Simulation summary

| formula | symmetry | theory | atomic volume [A^3/atom] |
|---|---|---|---|
| GdIr₃B₂ | P6/mmm | DFT (r2SCAN) | 13.4 |
| V₂Be₃Ge | P6₃/mmc | DFT (r2SCAN) | 10.5 |